Computed values

crystal & space group & lab value & theory & result \\
\hline
Y3Zr9Pt9Au3Sb16 & R3 & - & r²SCAN & theoretical density 10.23 g/cm³; formation energy ΔE_cp relative to the most competing phases 71 meV atom⁻¹; atomization energy per atom 5.03 eV atom⁻¹ \\
N4Nb2Ta & P4/mmm & - & r²SCAN & theoretical density 8.93 g/cm³; formation energy ΔE_cp relative to the most competing phases 178 meV atom⁻¹; atomization energy per atom 6.80 eV atom⁻¹; density of states at the Fermi level 0.23 per eV per atom \\
modderite (cobalt monoarsenide) & - & density = 8.22 g/cm³ (300 K) & r²SCAN & theoretical density 8.42 g/cm³; formation energy ΔE_cp relative to the most competing phases 19 meV atom⁻¹; atomization energy per atom 3.99 eV atom⁻¹; density of states at the Fermi level 0.35 per eV per atom \\
BaF4Sb4Se8Sr3 & P1 & - & r2SCAN+rVV10 & theoretical density 5.15 g/cm³; formation energy ΔE_cp relative to the most competing phases 13 meV atom⁻¹; atomization energy per atom 4.14 eV atom⁻¹ \\
BeO4V2 & I4_1/a & - & r2SCAN+U & theoretical density 4.58 g/cm³; formation energy ΔE_cp relative to the most competing phases 64 meV atom⁻¹ \\
DyLaO5S2Ti2 & C2/m & - & r²SCAN & theoretical density 5.26 g/cm³; formation energy ΔE_cp relative to the most competing phases 2 meV atom⁻¹ \\
AlBP2 & I-42d & - & r2SCAN+rVV10 & theoretical density 2.65 g/cm³; formation energy ΔE_cp relative to the most competing phases 174 meV atom⁻¹; atomization energy per atom 4.72 eV atom⁻¹ \\
BiHLa3O3SbTh & Pmm2 & - & r²SCAN & theoretical density 7.88 g/cm³; formation energy ΔE_cp relative to the most competing phases 31 meV atom⁻¹; atomization energy per atom 5.86 eV atom⁻¹ \\
Na4NpO5 & I4/m & - & r2SCAN+U & theoretical density 5.28 g/cm³; formation energy ΔE_cp relative to the most competing phases -56 meV atom⁻¹ \\
Hg3In2 & I-43d & - & GGA-PBEsol & theoretical density 10.40 g/cm³; formation energy ΔE_cp relative to the most competing phases 88 meV atom⁻¹; density of states at the Fermi level 0.45 per eV per atom \\
C2Hf3Zr2 & P3m1 & - & GGA-PBEsol & theoretical density 10.45 g/cm³; formation energy ΔE_cp relative to the most competing phases 42 meV atom⁻¹; density of states at the Fermi level 0.46 per eV per atom \\
Ta2O3F3 & Pmmm & - & r²SCAN & theoretical density 6.29 g/cm³; atomization energy per atom 6.52 eV atom⁻¹; density of states at the Fermi level 0.252 per eV per atom \\
GaHNbTi2 & P4/mmm & - & GGA-PBEsol & theoretical density 6.55 g/cm³; formation energy ΔE_cp relative to the most competing phases 43 meV atom⁻¹; density of states at the Fermi level 0.81 per eV per atom \\
Cu4Hf3O8 & R-3m & - & r2SCAN+U & theoretical density 7.28 g/cm³; formation energy ΔE_cp relative to the most competing phases 184 meV atom⁻¹ \\
BiO2Tl & P4mm & - & rev-vdW-DF2 & theoretical density 9.18 g/cm³; formation energy ΔE_cp relative to the most competing phases 52 meV atom⁻¹ \\
TaNb2Al & P42/mmc & - & r²SCAN & theoretical density 9.39 g/cm³; formation energy ΔE_cp relative to the most competing phases 57 meV atom⁻¹; atomization energy per atom 6.31 eV atom⁻¹; density of states at the Fermi level 1.33 per eV per atom \\